Calculated properties

compound  symmetry  case  functional  remark  result
rhombohedral Ti₄WV₃C₄  R3m  -  HSE  -  formation energy -0.57 eV per atom
hexagonal NaF₂H  P6₃/mmc  -  HSE  -  calculated band gap 9.23 eV
rhombohedral Ti₆WO₁₂  R3̄  -  MS1  -  largest spin moment on one atom 1.360 μB
orthorhombic ordered Mg₀.₅Zn₀.₅Se  Pmc2₁  -  HSE  -  electron effective mass 0.17 electron masses
trigonal Zr₅VC₆  P3̄m1  -  HSEsol  -  density of states within about 0.4 eV of the Fermi level 0.194 states/eV per atom
Ca4La4IrRu  I4/mmm  -1% biaxial strain in the (001) plane  PET-OMat-S (machine-learned potential)  -  energy relative to the unstrained cell 2.045 meV/atom; mean in-plane stress, positive in tension -0.879 GPa
trigonal HgGeS  P3m1  (0001) plane strained biaxially by +2.4%, remaining dimensions unchanged  optB86b-vdW  -  calculated band gap 0.54 eV
monoclinic Ba₂HgO₂Cl₂  C2/m  -  r²SCAN  without LO-TO splitting  highest zone-center phonon 599 cm⁻¹